Computed values

When MoCl5 adsorbed on a full inhibitor layer of FC6H4NH2 (bound by FC6H4NH2 → C6H5NF* + ½ H2; 2.7 per nm²), less one molecule per cell, on bare W(110) slab (1.48 nm² of surface per supercell) is calculated with r2SCAN+rVV10, the shortest Cl–W distance between the molecule and the surface (Cl in the molecule, W in the surface) is 2.46 Å, the shortest Mo–W distance between the molecule and the surface (Mo in the molecule, W in the surface) is 2.58 Å, the precursor Mo height above the top non-hydrogen atom of the undisturbed layer is -0.9 Å and the adsorbate net charge from Bader analysis is -1.73 e.